First-principles data

- (010)-oriented ZnSr2GeN surface (P21/m, No. 11), 9.4 Å film: PET-OMat-S (machine-learned potential) surface formation energy 0.80 J/m^2
- (010)-oriented Ga2CuAsSe2 surface (Cmc21, No. 36), 10.3 Å film: DFT-PBEsol E_vac − E_CBM 4.07 eV
- PtTi6Te2 (P-62m, No. 189), neutral point defect Pt_Te, 27-atom cell, from the pure elements: TM (remark: doubtful: it includes the strain energy of another functional's geometry) formation energy E_f 0.47 eV
- (100)-oriented PdMnP surface (P4/nmm, No. 129), 3.6 Å film: HSE12s spin polarisation of the electronic states near the Fermi level 92.78 %, maximum atom-resolved spin moment 4.333 Bohr magnetons
- FeMn2Si (I4/mmm, No. 139), neutral point defect V_Si, 32-atom cell, from the pure elements: PET-OMat-S (machine-learned potential) formation energy E_f 3.87 eV
- (100)-oriented ordered InP0.2As0.8 surface (I4/mmm, No. 139), 6.0 Å film: DFT-r2SCAN DOS within ~0.2 eV of EF 0.687 states/eV per atom
- ScNbGe (I4/mmm), (001) surface, 7.4 Å film: DFT-HSE06 calculated band gap 0.00 eV
- (10-10)-oriented Al5NiSc3 surface (P-62m, No. 189), 17.3 Å film: SG4 DOS within ~0.2 eV of EF 0.596 states/eV per atom
- InSb-IV (Cmcm), W substituting for In (site 1 of 2), 1 in 12: DFT-r2SCAN (remark: doubtful: the cells may differ in a second way, such as a distortion that only some of them made, so their differences needn't come from the stated change) DOS within ~0.4 eV of EF 0.412 states/eV per atom
- AlB2N3 (P63/mcm), sheet, 2 layers: DFT-HSE06 IP 6.10 eV
- Sr4SnPbS6 (C2): DFT-r2SCAN (remark: doubtful) CBM effective mass 0.66 m₀
- LaScSe2, (11-20) film, about 12 Å thick (on the ordered crystal's own axes), with Y for the outermost La: DFT-PBEsol avg. NN distance rNN 2.722 angstrom, thickness excluding van der Waals radii 10.12 angstrom, nearest-neighbour separation between a substitutional atom and the host film 2.745 angstrom